When CCrFe2Sn (space group P4/mmm) (+1% biaxial strain in the (001) plane) is calculated with GGA-PBEsol, the length of lattice vector a is 3.873 Å, the unit cell dimension c is 3.855 Å, the mass per unit volume is 8.454 g/cc, the average nearest-neighbor distance ⟨dNN⟩ is 2.092 Å, the shortest Cr nearest-neighbour distance is 1.927 Å and the longest center-to-vertex distance in the Cr coordination polyhedron is 1.927 Å. When ordered GaTe0.5S0.5 (space group R3m) (-2% uniaxial strain along [1-100]) is calculated with HSE06+D3, the calculated lowest direct band-gap energy E_dir is 1.317 eV, the strain-induced change in total energy is 2.823 meV atom⁻¹ and the uniaxial stress (tension positive) is -1.648 GPa. When Ge3Nb2Zr2 (space group C2/m) (+0.75% biaxial strain in the (001) plane) is calculated with r²SCAN, the electronic DOS in a window of about ±0.2 eV centered on the Fermi energy is 0.408 states/eV per atom, the strain-induced change in total energy is 1.494 meV atom⁻¹ and the mean in-plane normal stress in the tension-positive convention is 1.716 GPa. When ordered LaScHf0.5Zr0.5Pt2 (space group C222) is calculated with MGGAC, the electronic DOS in a window of about ±0.2 eV centered on the Fermi energy is 0.806 states/eV per atom. When ordered SnZrSe3.5Te0.5 (space group Pm) is calculated with rev-vdW-DF2, the formation energy per atom is -0.76 eV atom⁻¹. We ran HSE12 on PbSiY2 (space group Amm2) (on the lattice of Y2SiGe) and found that its electronic DOS in a window of about ±0.2 eV centered on the Fermi energy is 0.308 states/eV per atom and its mean Fermi velocity ⟨vF⟩ is 7.284 10⁵ m/s. We ran r²SCAN+D3(BJ) on Hf2S8SnZr (space group P2/m) and found that its energy relative to the ordered P2 structure is -0.832 meV atom⁻¹. When C3Ge4Si5 (space group Pm) (at 4 GPa) is calculated with GAM, the volume is 15.8 Å³ per atom. When Cl2FSn (space group I4/mmm) (at 6 GPa) is calculated with HSE, the calculated VBM–CBM gap is 1.45 eV. We ran GW (G0W0@r²SCAN) on ordered Cd0.25Zn0.5Hg0.25Se0.75Te0.25 (space group Cm) (Cm order with 67% unlike pairs) and found that its calculated VBM–CBM gap is 1.10 eV. Measurements on La3NbO7 (phase not stated) find a band gap of 3.9 eV (powder). We ran evGW0@r²SCAN on La3NbO7 (space group Cmcm) and found that its calculated VBM–CBM gap is 4.88 eV. When C8H26Al2N4 (space group P-1) (at 3 GPa) is calculated with LDA, the hole effective mass (harmonic mean over directions) is 3.008 m₀. We ran LDA on S (space group I4/mmm) (at 1 GPa) and found that its lowest q = 0 optical phonon frequency ν_opt (minus sign if imaginary) is 198.0 cm-1. When NbMo6 (space group R-3m) (+2.4% biaxial strain in the (0001) plane) is calculated with r²SCAN, the ε⊥ (normal to the (0001) plane) is -2.152 %. We ran DD-PBE0 on CaO6PbTe (space group P312) and found that its calculated VBM–CBM gap is 4.02 eV. We ran LDA on Mg3Nb6O11 (space group P-3m1) (remark: doubtful: the gap is so narrow that the bands may be crossed or inverted) and found that its calculated lowest direct band-gap energy E_dir is 0.652 eV.